First-principles data

Crystal & Symmetry & Case & Method & RMS displacement of Ag along one axis at 298 K (r2SCAN) [Å] \\
\hline
AIS & R-3m, no. 166 & element: Ag & r2SCAN, harmonic & 0.148 \\